Simulation summary

Q: What does HSE06@PBE give for the (110) surface of β-Y2Si2O7 (space group C2/m) (10.8 Å film)?
A: The calculated direct band gap is 5.861 eV.